At the r²SCAN level, the (110) surface of Sr2Rh (Fm-3m) (10.2 Å film) shows a density of states within about 0.2 eV of the Fermi level of 0.855 states/eV per atom.
At the r²SCAN level, the (001) surface of W4AlSe8 (F-43m) (15.2 Å film) shows a mean distance to the nearest neighbour of 2.437 Å, a distance between the film's outermost nuclei of 13.22 Å and a shortest distance between two atoms of 2.404 Å.